According to DFT-r2SCAN, the (10-10) surface of 4H-Ge (space group P63/mmc) (3.5 Å film, hydrogen-capped) has a computed band gap of 1.9 eV.

According to DFT-PBE, MgV2O6 (space group C2/m) has a computed band gap of 2.4 eV.

At the DFT-PBEsol level, the (11-20) Cd2Th surface (space group P6/mmm) (7.5 Å thick film) shows a computed band gap of 0.0 eV.

At the DFT-PBE level, a sheet of HfSnS2Se2 (space group P2/m) (3 layers) shows a computed band gap of 0.0 eV.

According to RPBE, the (100) CoHfNiSi2 surface (space group I-4m2) (3.7 Å thick film) has a computed band gap of 0.0 eV.

At the optB86b-vdW level, GeSi3Sn2 (space group Imm2) shows a computed band gap of 0.0 eV.

At the PBE0 level, AgAl3Na2O6 (space group C2/m) shows a computed band gap of 4.6 eV.

According to AM05, the (10-11) Ge2Sn surface (space group P-3m1) (hydrogen-terminated film, 3.5 Å thick) (remark: doubtful: so small a gap may close between the k-points) has a computed band gap of 0.1 eV.